Simulation summary

[r²SCAN] CaF2 in Fm-3m, Br migration by the interstitial mechanism, path: the lowest for long-range travel within one plane, charge -1 (remark: a rival form or path lies close; not checked against measurements): migration barrier at +2% biaxial strain in the (001) plane in the most favourable orientation = 0.333 eV, migration barrier at +1% strain under uniaxial stress along [110] in the most favourable orientation = 0.295 eV